Computed values

vdW-DF3-opt2 gives the (110) face of In3P2Sb [Cmc21] (t_film = 12.7 Å) (remark: doubtful: it includes the strain energy of another functional's geometry) an E_surf of 0.53 J/m2. r2SCAN predicts that the (11-20) surface of AuInBi [P63mc] (9.0 Å film) has an E_surf of 0.32 J/m2.